| Crystal | Case | Method | Remark | C_Q (e²qQ/h) of ⁶⁷Zn [MHz] |
|---|---|---|---|---|
| amorphous InGaZnO4 of low density (5.53 g/cm³) | Zn atom (bonded to 5 O; 3.77 Å from the defect) at an O vacancy (charge 0; the missing O was bonded to 1 Ga and 3 Zn; nearest metals Zn at 1.7 Å, Ga at 1.8 Å, Zn at 2.2 Å, Zn at 3.3 Å and Zn at 3.5 Å) | HSE06 on r2SCAN geometries | such values missed their lab check; a learned potential made the glass | -28.0 |